Relaxed structures from a DFT study of these cases:
- H2 adsorbed on amorphous TiO2 with 4.1 OH per nm², carrying the product of O-H* + Ru(C6H6)(chd) → O-Ru(C6H6)(chd·H)*
- the reaction Ru(C6H6)(chd·H)* + H2 → RuH(C6H6)* + chd·H2 on amorphous TiO2 with 4.1 OH per nm², carrying the product of O-H* + Ru(C6H6)(chd) → O-Ru(C6H6)(chd·H)*
- the reaction Ru(C6H6)(chd·H)* + H2 → RuH(C6H6)(chd·H)* + H* (with that H on an atom that held the fragment) on amorphous TiO2 with 4.1 OH per nm², carrying the product of O-H* + Ru(C6H6)(chd) → O-Ru(C6H6)(chd·H)*

They can include metastable forms and reference structures, such as a clean host or a free molecule. Learned potentials proposed many of the starting structures, and made any amorphous part.

A slab (C12H20O75RuTi36), relaxed in r2SCAN+rVV10 with the first 47 atoms held:
144
Lattice="13 0 0 -6.5 11.2583 0 0 0 30" pbc="T T F"
O 7.145 3.862 6
O -3.152 5.491 6.403
O 4.19 3.112 6.476
O 3.922 0.177 6.751
Ti 8.773 4.061 6.781
O -2.293 8.465 6.923
O 9.6 2.466 7.042
Ti 5.65 3.967 7.07
Ti -2.344 6.75 7.476
Ti 3.905 1.723 7.724
O 5.365 5.664 7.66
Ti -2.189 10.043 7.885
O -0.652 6.258 7.987
Ti 9.406 1.253 8.396
O 8.118 4.448 8.43
O 4.618 8.38 8.356
O 4.009 11.092 8.418
O 5.609 2.754 8.466
O 7.615 0.843 8.588
O 2.293 1.978 8.579
O -0.467 9.516 8.633
O -3.709 9.711 8.83
Ti 5.281 6.845 9.042
O 4.681 0.531 9.054
O -3.212 6.684 9.059
O 7.301 7.459 9.077
O 1.489 4.777 9.332
O 6.505 10.214 9.358
Ti 4.756 9.804 9.48
Ti 6.247 1.338 9.596
Ti 8.244 5.801 9.605
Ti 0.102 5.889 9.558
Ti -5.104 9.102 9.731
O 9.808 2.031 9.946
O 3.756 6.204 9.909
Ti 1.299 1.832 10.098
Ti 0.307 9.35 10.187
O 2.165 9.78 10.227
O -0.526 1.768 10.281
O 6.402 5.481 10.282
O 0.693 7.411 10.531
Ti 2.87 4.807 10.566
O -1.097 5.112 10.661
O 4.293 3.589 10.766
O 5.373 8.192 10.752
O -0.17 11.157 10.923
O 1.778 0.325 10.963
O 6.779 2.57 11.078
Ti 10.989 1.424 11.196
O 8.903 5.039 11.155
O 1.808 3.078 11.344
O -1.396 8.986 11.259
O 4.388 10.723 11.275
Ti 5.806 4.26 11.447
O -4.391 8.754 11.434
Ti -2.454 4.956 11.839
Ti 2.666 10.113 11.959
O 10.705 3.057 12.146
O 1.966 5.511 12.101
O 8.77 0.71 12.163
Ti 1.497 7.29 12.305
Ti -2.826 8.577 12.333
O 4.683 5.585 12.376
Ti 5.064 7.501 12.357
O 3.125 8.128 12.37
O 0.931 9.349 12.423
O -2.449 6.765 12.537
Ti -0.754 10.404 12.627
Ti 2.137 0.097 12.728
Ti 7.455 1.826 12.676
O -2.715 10.635 12.718
O 6.791 6.982 12.996
O 11.916 1.184 13.086
Ti 1.873 3.403 13.214
O 6.336 3.899 13.324
O 6.255 0.733 13.478
O 5.452 8.983 13.452
O 2.155 1.656 13.598
O -5.591 10.342 13.621
O -2.228 4.744 13.796
O 0.465 6.885 13.822
Ti -1.455 3.003 13.877
O 0.26 3.682 13.947
H 0.22 5.953 13.941
O -1.214 9.149 13.915
Ti 5.4 10.804 13.916
Ti 7.317 8.368 13.993
O 3.486 10.49 14.032
O 8.375 2.586 14.129
O -3.791 8.181 14.069
O 3.259 4.027 14.232
Ti 4.788 4.945 14.203
Ti -2.934 6.43 14.447
O 4.409 6.683 14.697
H 7.093 0.335 15
O 8.508 5.598 15.031
Ti 7.493 4.133 15.06
H 4.616 0.795 15.157
O 1.432 8.828 15.344
H -3.34 10.047 15.329
O 10.786 2.405 15.375
Ti -0.419 8.321 15.356
O 7.858 0.316 15.603
O -1.671 6.851 15.573
Ti 2.689 10.016 15.647
O 5.862 4.587 15.706
O 6.745 8.181 15.704
O 5.788 11.12 15.665
Ti 9.067 1.846 15.795
C 4.051 0.622 16.064
H 6.314 10.432 16.102
C -3.325 10.757 16.147
Ti 5.041 7.589 16.155
O 8.17 3.169 16.546
O 3.975 8.983 16.488
O -0.897 9.274 16.684
H 10.816 0.335 16.816
O 9.843 0.355 16.829
H 4.876 2.323 17.115
C 4.205 1.474 17.168
C -4.05 10.466 17.31
H 5.454 5.652 17.42
H -4.683 9.588 17.357
H 1.104 9.764 17.549
O 5.091 6.531 17.616
Ru -1.871 10.624 17.854
H -0.844 7.631 18.307
C 3.519 1.171 18.372
C 2.68 0.023 18.457
C 1.073 9.92 18.63
H 1.507 7.824 18.931
H 2.046 10.325 18.925
H 6.819 0.716 19.012
C 0.004 10.935 18.971
H 3.681 1.78 19.252
C -0.621 8.105 19.265
C 0.832 8.584 19.333
H -4.295 11.038 19.4
C -1.583 9.237 19.548
C -1.073 10.538 19.81
H -0.778 7.334 20.027
H -2.515 8.962 20.035
H 1.093 8.714 20.389
H -1.575 11.232 20.476
